Task: estimate the rev-vdW-DF2 result for F transfer from adsorbed Al(N(CH3)2)3F to the Al-terminated Al3Ta(110) surface to leave adsorbed Al(N(CH3)2)3.
Answer: Al-F distance in the transition state (breaking bond) 2.27 Å, magnitude of the transition state's imaginary frequency (rigid slab) 79 cm-1, net Bader charge on the adsorbate in the transition state -1.50 e and zero-point correction to the forward barrier -0.08 eV

Task: estimate the PBEsol on r²SCAN geometries result for an additional Cd atom in F-doped silica glass (SiOF) with 7% F (ground-state site in each structural model, averaged over models) (remark: not checked against measurements; the glass is a bond-switching model).
Answer: transition level above valence band (+2/+1) 1.63 eV and transition level above valence band (+1/0) 2.14 eV

Q: What does DFT-LDA give for Sr-substituted polar orthorhombic HfO2 with Sr on 3.12% of cation sites and 1.56% of the O sites vacant to compensate it (single-domain (111) epitaxial film at -2% in-plane biaxial strain, single Hf31SrO63 SQS, 1 ∥ long axis, 3 ∥ polarization defined relative to the fluorite phase) (remark: not checked against measurements)?
A: The elastic constant C44 is 95 GPa, the elastic constant C55 is 101 GPa and the elastic constant C66 is 136 GPa.

Task: estimate the r²SCAN+rVV10 result for a single Ag adatom on a free monolayer of MoS2, with one top S in 16 missing (adsorbed without reacting with the surface) (remark: this method missed its lab check).
Answer: binding energy against the free atom (positive if bound) 2.67 eV

Task: estimate the GGA-PBEsol result for layered hexagonal (held flat) Al0.75Sc0.25N with Hf on 6.25% of the cation sites and compensating vacancies on 2.08% of the cation sites (stress-free, one quasi-random Al32Sc12Hf3N48 cell) (remark: not checked against measurements).
Answer: energy relative to the wurtzite phase 47.9 meV per formula unit

Task: estimate the r²SCAN on r²SCAN+rVV10 geometries result for a surface Ni atom (bonded to 6 Si, and to Si of the adsorbate; 1.3 Å below the adsorbate-free surface's top heavy atom) beside reacted SiH2 (split into SiH (on Ni and Si) and H (on Ni)) on bare (010) surface of NiSi (space group Pnma, b < a and b < c) (adsorbed at an areal density of 0.89/nm²) (remark: the thin slab distorts; the surface is metastable, as it has a lower form; other products may be lower).
Answer: Bader charge of Ni (ground state) -0.39 e and Bader charge of Ni (with the core hole, counting its charge) -0.01 e

Q: What does r²SCAN ΔSCF on r²SCAN+rVV10 geometries give for an N atom (bonded to H and 2 C, and to Cu of the surface) of intact adsorbed HNMe2 on bare Cu(111) (coverage 1.14 per nm²) (remark: not checked against measurements)?
A: The core-level N 1s binding-energy shift (relative to N bonded to H and 2 C in gaseous HNMe2, after adding the adsorbate-free surface's work function) is -0.16 eV, the initial-state part of the N 1s shift (relative to N bonded to H and 2 C in gaseous HNMe2, after adding the adsorbate-free surface's work function) is 2.70 eV and the final-state (screening) part of the N 1s shift (relative to N bonded to H and 2 C in gaseous HNMe2, after adding the adsorbate-free surface's work function) is -2.86 eV.

Task: estimate the HSE result for a B-on-Si substitution in zircon-type hafnium silicate.
Answer: distance from the B atom to its nearest neighbour, O (charge +2) 1.38 Å, displacement of the B atom from the lattice site (charge +2) 0.51 Å, distance from the B atom to its nearest neighbour, O (charge +1) 1.38 Å, displacement of the B atom from the lattice site (charge +1) 0.50 Å, distance from the B atom to its nearest neighbour, O (charge 0) 1.46 Å and displacement of the B atom from the lattice site (charge 0) 0.16 Å

Task: estimate the r²SCAN-D4//ωB97X-D3(BJ) result for the reactant complex of the gas-phase ligand exchange CoCp2 + AlCl3 → CoCpCl + AlCpCl2 (calculated as a doublet) (remark: not checked against measurements).
Answer: enthalpy at 298 K relative to the separated reactants -92.9 kJ/mol

Task: estimate the r²SCAN result for an adatom of rhodium on the CsCl-type RhAl(211) surface terminated by both Al and Rh atoms (ideal truncation of the bulk crystal) (remark: not checked against measurements; uses lower magnetic states in which it wasn't relaxed; this ideal face wouldn't be stable in equilibrium).
Answer: effective formation energy (against the bulk, stoichiometric crystal at 300 °C) 1.15 eV

Q: What does transition-state theory on r²SCAN+rVV10 give for the reaction O-H* + SiH3Cl → O-SiH2Cl* + H2 on amorphous SiO2 with 4.1 OH per nm² (1.45 nm² cell, gas at 10 Pa) (remark: this method missed its lab check on sticking probabilities; one patch of a glass that a learned potential made; the slab has a lower form; with estimated vibrations)?
A: The log10 of the net rate per site in s⁻¹, ignoring competing reactions (150 °C) is -7.4, the log10 of the net rate per site in s⁻¹, ignoring competing reactions (250 °C) is -5.9, the log10 of the net rate per site in s⁻¹, ignoring competing reactions (350 °C) is -4.8 and the log10 of the net rate per site in s⁻¹, ignoring competing reactions (450 °C) is -4.0.

Q: What does r²SCAN give for the P interstitial in zirconium disilicide [No. 63] (remark: a host atom left its site as it relaxed)?
A: The relaxation volume (216-site supercell) is 15.7 Å³, the distance from the defect atom to the nearest Si atom is 2.35 Å and the Bader charge of the P defect atom is -1.33 e.

Task: estimate the ωB97X-D3(BJ) result for gaseous HfBr2⁻ (doublet, anion of: hafnium dibromide).
Answer: Hf-Br distance (center to ligand) 2.551 Å and Br-Hf-Br angle 180 degrees

Q: What does r²SCAN+rVV10 give for NO/Si(100)-(2×1)-Cl (one Cl bonded to each dimer atom) (molecular adsorption, coverage 0.85 nm⁻²) (remark: the gap nearly closes, so it's sensitive to the cell and method; at best metastable, as a reacted form is lower in r2SCAN+rVV10)?
A: The deformation energy of the surface is 0.00 eV, the deformation energy of the adsorbate is 0.00 eV, the interaction energy of the deformed adsorbate and surface is -0.11 eV, the nonlocal dispersion term of the adsorption energy is -0.07 eV, the zero-point energy change on adsorption is 0.01 eV and the highest harmonic wavenumber of the adsorbate is 1926 cm-1.

Task: estimate the DD-PBE0 on r²SCAN geometries result for a single Zn impurity in OSG (SiCOH) with a CH3/Si ratio of 1 (charge state 0, averaged over the lowest-energy site in each cell) (remark: not checked against measurements; the glass is a bond-switching model).
Answer: solution energy (against a free Zn atom) 0.16 eV

Q: What does r²SCAN+rVV10 give for dicobalt hexacarbonyl tert-butylacetylene adsorbed on β-Si3N4(0001) with 6.0 OH and 6.0 NH per nm² (coverage 0.67 per nm², intact) (remark: the surface is metastable, as it has a lower form)?
A: The deformation energy of the surface is 0.03 eV, the deformation energy of the adsorbate is 0.02 eV, the interaction energy of the deformed adsorbate and surface is -0.91 eV and the nonlocal dispersion term of the adsorption energy is -0.68 eV.

Task: estimate the ωB97X-D3(BJ) result for the reactant complex of the gas-phase protolysis Al(CH3CH(CH3)O)(CH3)2 + HCOOH → Al(HCOO)(CH3)2 + CH3CH(CH3)OH (multiplicity: singlet).
Answer: Al-O distance (bond that the reaction breaks) 1.75 Å, Al-O Mayer bond order (bond that the reaction breaks) 0.96, H-O distance (bond that the reaction breaks) 0.99 Å, H-O Mayer bond order (bond that the reaction breaks) 0.88, Al-O distance (bond that the reaction forms) 2.08 Å and Al-O Mayer bond order (bond that the reaction forms) 0.35

Q: What does r²SCAN with half a core hole give for an O atom (neighbours Zn at 1.97 Å (which has 4 O), Zn at 2.00 Å (4 O), In at 2.03 Å (5 O); 2.81 Å from the defect) at an O vacancy (charge 0; the missing O was bonded to 1 In, 2 Ga and 1 Zn; nearest metals Ga at 1.6 Å, Ga at 1.7 Å, Zn at 1.8 Å, In at 2.8 Å and Ga at 3.2 Å) in amorphous In-Ga-Zn oxide (In:Ga:Zn = 1:3:6) (remark: such values missed their lab check; a learned potential made the glass)?
A: The shift of the onset of the O K-edge absorption (relative to the same atom without the defect) is -0.37 eV and the shift of the centroid of the O K-edge absorption (relative to the same atom without the defect) is -0.34 eV.

Q: What does r²SCAN+rVV10 give for an inhibitor layer of octylphosphonic acid (bound by OctPO3H2 → OctPO3H2*) on OH-terminated amorphous Al2O3 (7.2 OH nm⁻²) (1.11 nm² surface unit cell) (remark: this method missed its lab check on layers' densities and losses; one patch of a glass that a learned potential made; some protons have moved; the slab has a lower form)?
A: The reaction energy per added molecule (from 0 to 0.9 per nm²) is -2.69 eV, the reaction energy per added molecule (from 0.9 to 1.8 per nm²) is -2.52 eV, the reaction energy per added molecule (from 1.8 to 2.7 per nm²) is -1.91 eV, the reaction energy per added molecule (from 2.7 to 3.6 per nm²) is -2.55 eV, the reaction energy per added molecule (from 3.6 to 4.5 per nm²) is -1.93 eV and the reaction energy per added molecule (from 4.5 to 5.4 per nm²) is -0.64 eV.

Task: estimate the PBEsol ΔSCF on r²SCAN geometries result for an O atom (bonded to 3 Al at 1.89 to 2.05 Å and 1 Ti at 2.21 Å; 2.3 Å from the defect's centre; 2.1 Å into the amorphous Al2O3 from the electrode's outer plane) at an O vacancy (3.9 Å into the amorphous Al2O3 from the electrode's outer plane) in a stack of metal-insulator-metal stack (amorphous Al2O3, TiN(001) electrodes, O excess of 5.2 atoms/nm²) (remark: atoms' shifts narrowly missed their lab check; one small model of the interface; the stack has a lower, rebuilt form; the shift's zero is unsure by a few tenths of an eV).
Answer: core-level O 1s binding-energy shift (relative to the mean line 3 to 5.5 Å from the metal in the amorphous Al2O3 without the defect) -0.14 eV, initial-state part of the O 1s shift (relative to the mean line 3 to 5.5 Å from the metal in the amorphous Al2O3 without the defect) 0.72 eV and final-state (screening) part of the O 1s shift (relative to the mean line 3 to 5.5 Å from the metal in the amorphous Al2O3 without the defect) -0.86 eV

Task: estimate the rev-vdW-DF2 result for OH adsorbed at the bare (110) facet of RuAl (molecular adsorption, coverage 1.00 nm⁻²) (remark: the same calculation in r2SCAN+rVV10 missed its lab check).
Answer: adsorption energy (negative if bound) -3.83 eV

Q: What does GGA-PBEsol give for the Mo interstitial in gallium arsenide (charge state q = 0) (remark: from a small supercell, whose images affect the defect strongly; the force constants are rough)?
A: The on-site force constant of Mo (in any direction) is 10.2 eV/Å².

Q: What does PBEsol ΔSCF on r²SCAN+rVV10 geometries give for a surface O atom (bonded to Ti; accepting an H bond from N, accepting 2 H bonds from O; 0.2 Å below the adsorbate-free surface's top heavy atom) beside reacted BuNH2 (turned into C4H12N (with H from the slab, with no bond to the surface)) on hydroxylated anatase TiO2(001) surface (4.7 terminal OH/nm²) (adsorbed at an areal density of 0.78/nm²) (remark: the real surface's full reconstruction is left out; other products may be lower)?
A: The core-level O 1s binding energy (from the vacuum level of the adsorbate-free surface, calibrated to one measured line) is 535.41 eV and the core-level O 1s binding-energy shift (relative to the substrate's own line) is -0.28 eV.

Q: What does RPBE//rev-vdW-DF2 give for the reaction Mo((CH3)3CN)* + O* → Mo(CH3C(CH2)(CH3)N)* + OH* on Mo(111) (remark: this method puts whole depositions too far uphill)?
A: The reaction energy (each species adsorbed separately) is 0.45 eV.

Q: What does rev-vdW-DF2 give for SiBrCl2 adsorbed on the Si-terminated NbSi2(10-12) surface (remark: this method missed its lab check)?
A: The formation energy (against HCl(g), SiH4(g), HBr(g) and H2(g)) is -3.42 eV.

Task: estimate the PBEsol on r²SCAN+rVV10 geometries result for anatase-phase TiO2 in which 1 Gd and 1 Ta replace Ti atoms in a cell of 8 formula units (minimum-energy configuration among those examined, symmetry P1, at zero applied stress, ideal anatase axes ordered a ≤ b) (remark: this method missed its lab check).
Answer: optical permittivity along a 6.14, optical permittivity along b 5.96 and optical permittivity along c 5.45

Q: What does r²SCAN ΔSCF on HSE06 geometries give for a Si atom (bonded to 4 C at 1.83 to 1.89 Å; 1.8 Å from the defect's centre; 1.4 Å into the 4H-SiC from the interface at the C face (000-1) of 4H-SiC) at a C dangling bond (backed by three Si) (charge 0; spin moment 1 μB; 1.0 Å into the 4H-SiC from the interface at the C face (000-1) of 4H-SiC) in a stack of SiO2 on the polar faces of 4H-SiC (model 3) (remark: atoms' shifts narrowly missed their lab check; one small model of the interface; the mean of any spin-split line; the frozen core made Si's shifts 12% too large in test molecules)?
A: The core-level Si 2p binding-energy shift (relative to the same atom without the defect) is -0.07 eV.

Q: What does DFT-LDA give for a (111)-stacked superlattice of perovskite-structured SrTiO3 and CaTiO3 (1 and 1 cation planes in turn, stress-free, space group Pmn21, pseudocubic axes a ≤ b ≤ c) (remark: not checked against measurements)?
A: The lattice constant a is 3.805 Å, the lattice constant b is 3.818 Å, the lattice constant c is 3.818 Å, the volume per formula unit is 55.47 Å³, the mean bond angle at the anions that join octahedra is 159.9 degrees and the largest deviation of a cell angle from 90° is 0.3 degrees.

Task: estimate the PBE0-D3(BJ)//ωB97X-D3(BJ) result for the gas-phase dissociative electron attachment e⁻ + In(hmds) → In + hmds⁻ (hmds: bis(trimethylsilyl)amido) (remark: not checked against measurements).
Answer: thermochemical threshold energy at 0 K 0.96 eV

Task: estimate the HSE06 (relaxed in HSE06) result for oxygen vacancy in amorphous mixed Ga–Zn oxide, metal ratio Ga:Zn = 2:1 (number of atoms: 168, sample index: 3) (remark: a learned potential made the glass; not checked against measurements).
Answer: long-range migration barrier from the deepest site (charge +2) 1.82 eV

Q: What does GGA-PBEsol give for rutile TiO2 with 1 Al_Ti and 1 H_i per 8-f.u. cell ((110) layer lattice-matched by strain to IrO2, lowest in energy of the arrangements tried, space group P1, parent rutile cell axes with a ≤ b) (remark: not checked against measurements; undoped rutile TiO2 comes out much too soft; includes local shifts around the defects)?
A: The mean polar displacement of Ti along a is 0.011 Å, the mean polar displacement of Ti along b is 0.026 Å and the mean polar displacement of Ti along c is 0.205 Å.

Q: What does ωB97X-D3(BJ) give for gaseous AlCl2(NH2)⁺ (doublet, cation of: amidodichloroaluminium)?
A: The zero-point energy is 0.756 eV, the lowest harmonic wavenumber is 76 cm-1 and the highest harmonic wavenumber is 3527 cm-1.